an extra Mg atom in amorphous SiO2, charge 0, mean over cells' lowest sites / DFT (r2SCAN) (remark: not checked against measurements; a learned potential made the glass) / solution energy (against bulk Mg): 0.44 eV / solution energy (against a free Mg atom): -1.27 eV
single interstitial Rh atom in a-W50Si20N30, initially placed in the largest voids and relaxed, averaged over sites / PBEsol on r2SCAN geometries (remark: not checked against measurements; a learned potential made the glass) / solution energy (against bulk Rh): 0.07 eV
Ta4N5 in I4/m, Si on N's site, the lowest of the inequivalent sites, rich limits set by the pure elements or spontaneous vacancies, ignoring other compounds / PBEsol on r2SCAN geometries (remark: not checked against measurements) / solution energy (Ta-rich, Si from bulk Si): 2.61 eV / solution energy (N-rich, Si from bulk Si): 4.88 eV
TiAl3 in I4/mmm, In on Ti's site, rich limits set by the pure elements or spontaneous vacancies, ignoring other compounds / PBEsol on r2SCAN geometries (remark: not checked against measurements) / solution energy (Ti-rich, In from bulk In): 2.94 eV / solution energy (Al-rich, In from bulk In): 1.32 eV
single interstitial Ru atom in a-Ta3N5, charge state q = +4, electron chemical potential at midgap, average over the cells' most stable sites / DD-PBE0 on r2SCAN geometries (remark: not checked against measurements; a learned potential made the glass; the glass settled further in some cells) / solution energy (against a free Ru atom): -5.96 eV
single interstitial Ru atom in a-LaAlO3, charge state q = +2, electron chemical potential at midgap, average over the cells' most stable sites / HSE06 on r2SCAN geometries (remark: not checked against measurements; a learned potential made the glass) / solution energy (against a free Ru atom): -3.21 eV
tetragonal tungsten disilicide (WSi2) in I4/mmm, No. 139, substitutional copper on the silicon site, rich limits from the elemental reference phases or the onset of spontaneous vacancy formation, neglecting secondary compound phases / optB86b-vdW on r2SCAN geometries (remark: not checked against measurements; may not be converged with the cell's size) / solution energy (W-rich, Cu from bulk Cu): 0.57 eV / solution energy (Si-rich, Cu from bulk Cu): 1.03 eV
non-crystalline silicon oxycarbide containing 9 atom % C but no H (simulation cell Si42C10O64), one Ne atom, energetically preferred site in one glass model, centered 2.92 Å from the nearest atom of the unperturbed network, closest approach Ne–O at 2.92 Å / rev-vdW-DF2 on r2SCAN+rVV10 geometries (remark: not checked against measurements; the glass is a bond-switching model) / solution energy (from the free gas, negative if bound): -0.09 eV